Calculated properties

crystal	space group	case	theory	J_tunnel at 0.3 V reverse bias [log₁₀ of A/cm²]	zero-bias specific tunnel resistance [log₁₀ of Ω cm²]	peak tunnelling current density under forward bias [log₁₀ of A/cm²]
Mg2InSbSe2	Imm2, #44	donors: 5, acceptors: 5, bias: 0.3	Kwant, on bands from HSE06 with spin-orbit coupling	3.6	-2.8	0.9
CsLiMg3Bi2Se	Aem2	donors: 10, acceptors: 10, bias: 0.3	Kwant, on bands from HSE06 with spin-orbit coupling	5.5	-5.2	3.6